Computed values

According to r2SCAN on HSE06 geometries, a Ru(Zn) center in wurtzite ZnO (charge 0, spin 2, about Cs symmetry, nucleus: Ru with 4 O at 2.08 to 2.21 Å, part of the defect and with the most spin) (remark: not checked against measurements) has an e²Qq/h for ¹⁰¹Ru of -178 MHz. At the DD-PBE0 on HSE06 geometries level, Ru on Al's site in alpha-Al2O3 [R-3c] (charge +1, spin 1, about C1 symmetry, nucleus: Ru with 6 O at 1.93 to 1.99 Å, part of the defect and with the most spin) (remark: not checked against measurements) shows an e²Qq/h for ¹⁰¹Ru of 249 MHz. According to DD-PBE0 on HSE06 geometries, Ru on Ti's site in rutile TiO2 [P42/mnm] (charge 0, spin 1, about D2h symmetry, nucleus: Ru with 6 O at 1.94 to 2.00 Å, part of the defect and with the most spin) (remark: not checked against measurements) has an e²Qq/h for ¹⁰¹Ru of 144 MHz.